{"compound": "Pd5SbSe2", "space_group": "I4/mmm, #139", "method": "r²SCAN+rVV10", "Se 4p orbital occupancy per atom": 4.3, "occupied Se 4p band centre relative to EF [eV]": -3.81}
{"compound": "BaPTe3", "space_group": "P2_1/c, #14", "method": "r²SCAN+rVV10", "E_f [eV atom⁻¹]": -0.86}